DFT results

Formula & Case & Method & Remark & Quadrupole coupling C_Q of ⁶⁷Zn [MHz] \\
\hline
InGaZnO$_{4}$ in the amorphous phase & Zn atom (bonded to 4 O at 1.92 to 2.07 Å), defect-free, melt-quenched sample 5 & r2SCAN with semicore states & such values missed their lab check; a learned potential made the glass & -16.6 \\